Simulation summary

compound; system; method; remark; dissociation energy for release of a free N atom, defect charge q = +1 in both initial and final states [eV]
O vacancy with added N near the interface of nitrided SiO2 on the polar faces of 4H-SiC; 0.9 Å into nitrided a-SiO2 from interface 1 (Si-face 4H-SiC(0001)/SiO2); r2SCAN; "one site in one model; its rebonding leaves an atom further out short of a bond; not checked against measurements"; 4.98